Simulation summary

EuSnP (europium tin phosphide) in P4/nmm / r2SCAN+rVV10 / unscreened intraband plasma energy 4.04 eV / lowest of the three principal unscreened plasma energies 2.27 eV / lowest plasmon excitation energy 13.41 eV / solar absorptance of an opaque sample 49 % / visible light transmission (VLT) through a 10 nm film 44 % / width of the photon-energy range with hyperbolic dispersion 0.24 eV
WTiZnBa<sub>3</sub>O<sub>9</sub> in P6<sub>3</sub>mc / r2SCAN shifted to the HSE06 gap / ordinary-ray index of refraction at a wavelength of 589 nm 2.15 / index of refraction along c at a wavelength of 589 nm 2.14
NaYbMnS<sub>3</sub> (sodium ytterbium manganese sulfide) in P2<sub>1</sub>/m / HSE06 / computed E<sub>g</sub> 0.5 eV
intermetallic CaZr<sub>2</sub>Pt<sub>2</sub> in I4/mmm / r²SCAN / shear modulus 37.5 GPa / Young modulus 101 GPa / Poisson's coefficient ν 0.35 / volumetric mass density 8.82 g/cm^3 / bulk modulus under hydrostatic loading 114 GPa / universal anisotropy index (5G_V/G<sub>R</sub> + K<sub>V</sub>/K<sub>R</sub> − 6) 0.38
PuYbGe<sub>2</sub>O<sub>7</sub> in C2 / r2SCAN+U / magnetization M 0.4 μB per atom
intermetallic YHgPb<sub>2</sub> in P4/mmm / r²SCAN / plasma frequency 6.69 eV / r.m.s. Fermi speed 9.83 ×10⁵ m/s / ρλ 11.8 ×10⁻¹⁶ Ω m² / lowest free-carrier plasma energy 5.90 eV / largest principal value of ω<sub>p</sub> 7.06 eV / ρ × λ (best axis) 10.9 ×10⁻¹⁶ Ω m²
HfVRh4Zn2 in P4/mmm / r²SCAN / atomic volume 14 Å³ per atom
intermetallic ZrCoGa<sub>5</sub> in P4/mmm / r²SCAN / imaginary part of the interband dielectric function at 0.5 eV 34 / imaginary part of the interband dielectric function at 0.75 eV 22 / imaginary part of the interband dielectric function at 1 eV 22 / imaginary part of the interband dielectric function at 1.25 eV 26 / imaginary part of the interband dielectric function at 1.5 eV 21 / imaginary part of the interband dielectric function at 2 eV 18